Computed values

[r²SCAN] InGaO3 in R-3, at 600 K: frequency at 50% cumulative lattice thermal conductivity = 65 cm-1, frequency at 90% cumulative lattice thermal conductivity = 203 cm-1